When CeCrOsO6 (P21/c) is calculated with r2SCAN+U, the cell volume per atom is 11.6 Å³/atom.